DFT results

With r2SCAN+D3(BJ), we obtain for Cd3Hg2Te5(1 0 0) (Imm2, #44) (film thickness 9.2 Å) (remark: doubtful: it includes the strain energy of another functional's geometry) a specific surface energy of 0.3 J/m^2.
With GGA-PBEsol, we obtain for CaCuAl(1 0 0) (I4/mmm, #139) (film thickness 6.5 Å) a WF of 3.4 eV.